First-principles data

## SiHF₃(ads) on NbSi₂(10-12) with Si termination
rev-vdW-DF2 results
remark: some starts fell apart, so it may be short-lived
zero-point energy change on adsorption: 0.02 eV
net Bader charge on the adsorbate: -0.05 e
work function change on adsorption (one adsorbate per 1.53 nm²): 0.07 eV
highest harmonic wavenumber of the adsorbate: 2293 cm-1